DFT results

crystal  case  method  remark  result
clean Mo(100) + 1.3 F/nm²  recoil ejection of MoF from the surface, MoF kicked as a unit along the outward surface normal, shared ligands included, bound by 9 Mo-Mo and 1 F-Mo bonds, Mo 1.69 Å below the topmost atom, 0.79 nm² supercell, T = 0 K, one 7.926 eV recoil trajectory  r²SCAN molecular dynamics  -  maximum restoring force on MoF 3.94 eV/Å; Δz of MoF at F_max 0.63 Å; off-normal angle of the MoF trajectory as it gets clear of the surface 39 degrees; parallel kinetic energy E_∥ of MoF on clearing the surface 0.20 eV; rotation-vibration kinetic energy of the MoF fragment as it breaks free of the surface 0.20 eV; kinetic energy in the slab upon escape of the MoF species 0.36 eV
a shorted capacitor of wurtzite AlN (0001) between Ru(0001) electrodes  8 cation planes thick, hcp Ru strained to fit the film, abrupt single-domain model, with 1/3 H added for each outermost cation at its top interface, polarized away from the top interface  TASK on r²SCAN+rVV10 geometries  not checked against measurements; sensitive to the k-mesh; sensitive to the k-mesh in the reference capacitor  ΔΦ_Bn (top interface, vs. stoichiometric interface) 0.08 eV